* GaFeV (#107): r²SCAN elastic constant C$_{11}$ 192 GPa, elastic constant C$_{12}$ 71.9 GPa, elastic constant C$_{13}$ 112 GPa, elastic constant C$_{33}$ 177 GPa, elastic constant C$_{44}$ 96.9 GPa, elastic constant C$_{66}$ 133 GPa
* WNpRbO$_{6}$ (#74): r²SCAN shifted to the HSE06 gap long-wavelength refractive index 2.14, high-frequency dielectric constant ε$_{∞}$ 4.57, refractive index at 589 nm 2.36, long-wavelength Δn 0.030, birefringence (λ = 589 nm) 0.141, direct-transition absorption onset at α = 1 × 10⁴ cm⁻¹ 2.20 eV
* GaRhNiHf (#216): r²SCAN average Bader volume per Hf atom 12.4 Å³, average Bader volume per Ni atom 13.8 Å³, average Bader volume per Rh atom 18.8 Å³, average Bader volume per Ga atom 13.5 Å³
* C7H7Cl2CuN7 (P-1): r²SCAN+rVV10 calculated bandgap energy 1.00 eV
* CoPtSb6 (C2/m): r²SCAN+rVV10 principal EFG component V$_{zz}$ at the Co site -1.58 ×10²¹ V/m², asymmetry parameter of the electric field gradient at Co 0.51, abs(C$_{Q}$) for Co 16.0 MHz, position of the highest-frequency peak in the cobalt NQR spectrum 3.34 MHz
* In$_{2}$TmTlCl$_{6}$ (#148): r²SCAN+rVV10 ab-plane hole mass 3.1 m_0, effective hole mass along the crystallographic c axis 6.6 m_0
* ZnRu$_{10}$Nb$_{5}$B$_{4}$ (#83): r²SCAN average volume per atom 13.0 Å3/atom
* Nb$_{2}$HfMgN$_{4}$ (#10): r²SCAN (remark: metallic, and in good metals electrons carry most of the heat) ratio of bulk modulus to shear modulus 1.78, longitudinal acoustic velocity 7.41 km/s, transverse elastic wave velocity v$_{t}$ 4.20 km/s, v$_{m}$ 4.67 km/s, Debye temperature θ$_{D}$ 630 K, theoretical minimum κ$_{L}$ 1.8 W m⁻¹ K⁻¹
* ZnAuSc (#189): r²SCAN abs(C$_{Q}$) for Zn 6.15 MHz, position of the highest-frequency peak in the zinc NQR spectrum 1.63 MHz
* BeLi$_{2}$Cl$_{4}$ (#62): r²SCAN + spin-orbit coupling SOC-induced valence-band spin splitting 0.00 meV, k-linear spin-splitting coefficient of the valence band 0.00 eV Å, energy separation of the spin-split conduction bands 0.00 meV, linear spin-splitting coefficient of the conduction band 0.00 eV Å
* PtNiCo$_{2}$ (#123): r²SCAN average volume per atom 12.0 Å3/atom
* Ca2YScS4 (P2/m): r²SCAN Fermi-level density of states 0.38 per eV per atom
* C$_{16}$H$_{32}$N$_{6}$NiO$_{14}$ (#2): r²SCAN+rVV10 n(C 2p) per atom summed over filled states 2.7, occupied C 2p band centre relative to the VBM -5.27 eV, n(O 2p) per atom summed over filled states 4.9, occupied O 2p band centre relative to the VBM -4.20 eV
* MgSn2Te4 (C2/m): r²SCAN+rVV10 mean net atomic charge of Mg from Bader analysis 1.62 e, mean net atomic charge of Sn from Bader analysis 0.68 e, mean net atomic charge of Te from Bader analysis -0.75 e
* YLiRb$_{2}$Sb$_{2}$ (#72): r²SCAN+rVV10 occupied Sb 5p band centre relative to the VBM -1.16 eV
* VNb$_{2}$Si$_{6}$ (#21): r²SCAN ε$_{1}$ at 633 nm 21, imaginary relative permittivity (2nk) at 633 nm 22